DFT results

compound & symmetry & functional & closest Mo–Mo contact distance [Å] & nearest-neighbour V–W distance [Å] & nearest-neighbour V–Mo distance [Å] \\
\hline
V$_3$WMo & C2/m & DFT-r2SCAN & 2.60 & 2.60 & 2.62 \\